DFT results

According to rev-vdW-DF2, the elementary step AlH₂I* → AlH₂* + I* on the Al/Cu-terminated θ-CuAl₂(101) surface (remark: this method puts whole depositions too far uphill) has an energy change of the surface reaction, each species adsorbed on its own of -0.12 eV.

According to r2SCAN+rVV10//rev-vdW-DF2, H loss from cyclo[CCHCHCHCHCH]* to the surface, giving cyclo[CCCHCHCHCH]* + H*, on Rh(100) (remark: not checked against measurements) has an energy change of the surface reaction, each species adsorbed on its own of -0.08 eV.

According to optB88-vdW//rev-vdW-DF2, the reaction Si(CH3)(CHCH2)* → SiCHCH2* + CH3* on Al/Cu-terminated η2-CuAl(001) (axes b < c < a) (remark: not checked against measurements) has an energy change of the surface reaction, each species adsorbed on its own of 0.27 eV.

According to optB88-vdW//rev-vdW-DF2, the reaction AlH3F* → AlH3* + F* on Al/Ru-terminated RuAl(110) (remark: this method puts whole depositions too far uphill) has an energy change of the surface reaction, each species adsorbed on its own of 0.56 eV.

At the RPBE//rev-vdW-DF2 level, the reaction SiN(CH3)2* + H* → HN(CH3)2* + Si* on Ni/Si-terminated NiSi(010) (axes b < a < c) (remark: not checked against measurements) shows an energy change of the surface reaction, each species adsorbed on its own of 0.10 eV.

According to RPBE//rev-vdW-DF2, H loss from SiH₄* to give SiH₃* and H* on the Si-terminated (110) facet of Mo₃Si already carrying 6.7 I adatoms per nm² (supercell area of 1.35 nm²) (remark: not checked against measurements; an adsorbed state may be short-lived) has an energy change of the surface reaction, each species adsorbed on its own of 1.00 eV.

According to rev-vdW-DF2//r2SCAN+rVV10, the ligand transfer F* + Sn(acac)2 → acac* + SnF(acac), which hands acac to a top Hf atom (originally bonded to 6 F) on amorphous HfF₄ (1.39 nm² supercell) (remark: not checked against measurements; one site of one small amorphous model) has a reaction energy from the separated reactants to the separated products of -1.05 eV.

At the rev-vdW-DF2 level, the reaction SiH3CH3* → CH3* + SiH3* on Si-terminated CoSi2(111) precovered with 1.3 iPr-amd per nm² (1.49 nm² cell, iPr-amd: N,N'-diisopropylacetamidinate) (remark: not checked against measurements) shows an energy change of the surface reaction, each species adsorbed on its own of -0.49 eV.

According to r2SCAN+rVV10//rev-vdW-DF2, HCOOH* decomposition to CHOH* + O* over Ir(211) in the presence of coadsorbed ethylcyclopentadienyl (EtCp) at 1.6 nm⁻² (supercell area of 1.82 nm²) (remark: not checked against measurements) has an energy change of the surface reaction, each species adsorbed on its own of -0.77 eV.

According to HSE06-D3(BJ)//r2SCAN+rVV10, the reaction SnCl3* + H* → SnCl2* + HCl(g) (elimination from an adsorbed fragment; the group's Cl leaves with the other site's H) at the two atoms of one dimer (Ge-SnCl3 and Ge-H) on otherwise H-terminated Ge(001)-(2×1) (2.56 nm² supercell) (remark: not checked against measurements; the path's product lies well above the lowest; the surface rearranged as it relaxed) has a reaction energy to the separated products of 2.22 eV, a reaction energy to the adsorbed products, before desorption of 1.99 eV and a desorption energy of the gaseous product of 0.23 eV.

According to rev-vdW-DF2, the reaction Al(CH3)(Cp)* → Al(Cp)* + CH3* on Al-terminated NiAl(100) (remark: this method puts whole depositions too far uphill; an adsorbate's ring lies on the surface, and has nearly left its metal) has an energy change of the surface reaction, each species adsorbed on its own of -0.39 eV.

At the r2SCAN+rVV10//rev-vdW-DF2 level, HCOOH* → CHOH* + O* on Mo(321) already carrying 3.0 × 10¹⁴ (CH₃)₃CN/cm² (supercell area of 1.67 nm²) (remark: not checked against measurements; the layer rearranges into a lower form than its reference; the layer has a lower arrangement that the search missed; the search may have missed a lower arrangement of the layer) shows an energy change of the surface reaction, each species adsorbed on its own of -1.22 eV.